1. hydroxylated α-Al2O3(0001) with 15.3 × 10¹⁴ bridging OH cm⁻², after replacing 5.1 × 10¹⁴ OH cm⁻² by Br, reaction OH(surface) + 1/2 Br2(g) → Br(surface) + 1/2 O2(g) + 1/2 H2(g), 1.37 nm² supercell: rev-vdW-DF2//r2SCAN+rVV10 (remark: not checked against measurements; a rebuilt layer, which a real surface needn't reach) mean reaction energy between zero coverage and this coverage 2.34 eV
2. I/Cu(100) with 1.0 I atoms nm⁻² adsorbed on the originally clean surface, reaction I(g) → I(surface), 1.01 nm² supercell: r2SCAN+rVV10 (remark: this method missed its lab check) mean reaction energy between zero coverage and this coverage -3.30 eV
3. H-adsorbed a-InGaZnO4 (surface density 3.4 H nm⁻², no preadsorbed species), reaction 1/2 H2(g) → H(surface), 1.16 nm² supercell: rev-vdW-DF2//r2SCAN+rVV10 (remark: not checked against measurements; a rebuilt layer, which a real surface needn't reach; one patch of a glass that a learned potential made) mean reaction energy between zero coverage and this coverage -0.84 eV
4. MoS2 monolayer with an F adatom density of 11.5 nm⁻², reaction F(g) → F(surface), 1.40 nm² supercell: HSE06//r2SCAN+rVV10 (remark: not checked against measurements; a rebuilt layer, which a real surface needn't reach; its electronic state is in doubt) mean reaction energy between zero coverage and this coverage -2.46 eV
5. Si(110):H, one H on each top Si atom, after substituting F for 0.8 H per nm², reaction H(surface) + HF(g) → F(surface) + H2(g), 1.25 nm² supercell: HSE06//r2SCAN+rVV10 (remark: r2SCAN+rVV10 missed its lab check on metals) mean reaction energy between zero coverage and this coverage -0.82 eV
6. rearranged form of bare monoclinic HfO2(001), after replacing 2.8 O per nm² by 2 Br each, reaction O(surface) + Br2(g) → 2 Br(surface) + 1/2 O2(g), 1.05 nm² cell: r2SCAN+rVV10 (remark: not checked against measurements; a rebuilt layer, which a real surface needn't reach) mean reaction energy between zero coverage and this coverage -0.53 eV
7. β-Si3N4(0001) with 6.0 F and 6.0 NH per nm², after replacing 0.7 N per nm² by 3 F each, reaction N(surface) + 3/2 F2(g) → 3 F(surface) + 1/2 N2(g), 1.50 nm² cell: HSE06//r2SCAN+rVV10 (remark: not checked against measurements; a rebuilt layer, which a real surface needn't reach) mean reaction energy between zero coverage and this coverage -9.87 eV
8. Mo(110), with half a layer of O in threefold hollows (2×1), after adsorbing 7.2 Cl per nm², reaction Cl(g) → Cl(surface), 1.12 nm² cell: RPBE//r2SCAN+rVV10 (remark: r2SCAN+rVV10 missed its lab check; a rebuilt layer, which a real surface needn't reach) mean reaction energy between zero coverage and this coverage -2.56 eV
9. HF-modified hydroxylated α-cristobalite SiO2(101), starting from 4.9 single silanols per nm² and adsorbing 0.6 HF per nm², reaction HF(g) → HF(surface, split or whole), 1.63 nm² supercell: rev-vdW-DF2//r2SCAN+rVV10 (remark: not checked against measurements) mean reaction energy between zero coverage and this coverage -0.95 eV
10. fluorinated bixbyite In2O3(111), with 3.4 bridging F per nm², after replacing 1.7 O per nm² by 2 F each, reaction O(surface) + F2(g) → 2 F(surface) + 1/2 O2(g), 1.78 nm² supercell: RPBE//r2SCAN+rVV10 (remark: not checked against measurements) mean reaction energy between zero coverage and this coverage -3.88 eV
11. initially clean RuAl(110) after adsorption of 16.0 S atoms per nm², reaction S(g) → S(surface), 1.00 nm² supercell: rev-vdW-DF2//r2SCAN+rVV10 (remark: r2SCAN+rVV10 missed its lab check; a rebuilt layer, which a real surface needn't reach; r2SCAN+rVV10's magnetism here may be an artefact) mean reaction energy between zero coverage and this coverage -4.46 eV
12. initially bare Al(110), after adsorbing 2.2 I per nm², reaction HI(g) → I(surface) + 1/2 H2(g), 0.90 nm² cell: rev-vdW-DF2//r2SCAN+rVV10 (remark: r2SCAN+rVV10 missed its lab check) mean reaction energy between zero coverage and this coverage -1.60 eV
13. Si0.5Ge0.5(100)-(2×1) with one H on each dimer atom, after exchanging 1.6 H per nm² for Cl, reaction H(surface) + 1/2 Cl2(g) → Cl(surface) + 1/2 H2(g), 1.23 nm² supercell: rev-vdW-DF2//r2SCAN+rVV10 (remark: r2SCAN+rVV10 missed its lab check on metals; one random arrangement of the alloy) mean reaction energy between zero coverage and this coverage -1.72 eV
14. initially clean NiAl(110) after adsorption of 8.7 O atoms per nm², reaction H2O(g) → O(surface) + H2(g), 0.92 nm² supercell: RPBE//r2SCAN+rVV10 (remark: r2SCAN+rVV10 missed its lab check; a rebuilt layer, which a real surface needn't reach; r2SCAN+rVV10's magnetism here may be an artefact) mean reaction energy between zero coverage and this coverage -0.83 eV
15. Cl-exchanged hydroxylated wurtzite ZnO(0001) (initially 5.6 bridging OH per nm², 1.8 OH per nm² converted to Cl), reaction OH(surface) + 1/2 Cl2(g) → Cl(surface) + 1/2 O2(g) + 1/2 H2(g), 1.08 nm² supercell: r2SCAN+rVV10 (remark: not checked against measurements; a rebuilt layer, which a real surface needn't reach; the polar slab has an unscreened field) mean reaction energy between zero coverage and this coverage 0.38 eV
16. initially bare TiN(100) with 8.4 N per 100 Å² replaced by O, reaction N(surface) + H2O(g) + 1/2 H2(g) → O(surface) + NH3(g), 0.71 nm² supercell: RPBE//r2SCAN+rVV10 (remark: not checked against measurements) mean reaction energy between zero coverage and this coverage -0.22 eV, average ΔE of reaction over the coverage range from 5.6 per nm² to the present coverage 0.11 eV
17. Cl/Pt(111) with 1.2 Cl atoms nm⁻² adsorbed on the originally clean surface, reaction HCl(g) → Cl(surface) + 1/2 H2(g), 0.80 nm² supercell: r2SCAN+rVV10 (remark: this method missed its lab check; r2SCAN+rVV10's magnetism here may be an artefact) mean reaction energy between zero coverage and this coverage -0.72 eV
18. initially clean AlN(10-10) after adsorption of 4.3 H atoms per nm², reaction H(g) → H(surface), 0.93 nm² supercell: rev-vdW-DF2//r2SCAN+rVV10 (remark: not checked against measurements) mean reaction energy between zero coverage and this coverage -3.30 eV
19. H/Rh(111) with 5.4 H atoms nm⁻² adsorbed on the originally clean surface, reaction H(g) → H(surface), 0.75 nm² supercell: r2SCAN+rVV10 (remark: this method missed its lab check; its electronic state is in doubt; r2SCAN+rVV10's magnetism here may be an artefact) mean reaction energy between zero coverage and this coverage -2.96 eV
20. previously adsorbate-free (110) face of rutile-structure TiO2 in which 2 chlorine atoms take the place of each of 3.5 oxygen atoms per nm², reaction O(surface) + 2 HCl(g) → 2 Cl(surface) + H2O(g), 1.15 nm² supercell: r2SCAN+rVV10 (remark: not checked against measurements; sensitive to the slab's thickness) mean reaction energy between zero coverage and this coverage -0.97 eV, average ΔE of reaction over the coverage range from 2.6 per nm² to the present coverage -0.55 eV
21. rearranged bare (010)-oriented beta-Ga2O3 surface after adsorbing 2.9 × 10¹⁴ H atoms/cm², reaction H(g) → H(surface), 1.37 nm² supercell: r2SCAN+rVV10 (remark: not checked against measurements; a rebuilt layer, which a real surface needn't reach) mean reaction energy between zero coverage and this coverage -3.04 eV